Task: estimate the DFT (r2SCAN) result for Ga-doped ZnSe (F-43m, 6.9×10²⁰ cm⁻³, 3.12% of Zn sites substituted) (periodic array of neutral dopants, at the undoped r2SCAN lattice, no spin-orbit coupling) (remark: not checked against measurements; its carriers are neither clearly free nor bound).
Answer: mean energy of the majority-spin Ga s level in the conduction band (above the valence band edge) 2.15 eV, bottom of the majority-spin Ga s level in the conduction band (above the valence band edge) 1.99 eV, top of the majority-spin Ga s level in the conduction band (above the valence band edge) 2.22 eV, filling of the majority-spin Ga s level in the conduction band 88 % and share on Ga of the majority-spin Ga s level in the conduction band 34 %

Task: estimate the LAK on r2SCAN geometries result for Ga-doped ZnSe (F-43m, 3.4×10²⁰ cm⁻³, 1.56% of Zn sites substituted) (periodic array of neutral dopants, at the undoped r2SCAN lattice, no spin-orbit coupling) (remark: not checked against measurements; its carriers are neither clearly free nor bound).
Answer: mean energy of the majority-spin Ga s level in the conduction band (above the valence band edge) 2.62 eV, bottom of the majority-spin Ga s level in the conduction band (above the valence band edge) 2.51 eV, top of the majority-spin Ga s level in the conduction band (above the valence band edge) 2.69 eV, filling of the majority-spin Ga s level in the conduction band 84 % and share on Ga of the majority-spin Ga s level in the conduction band 33 %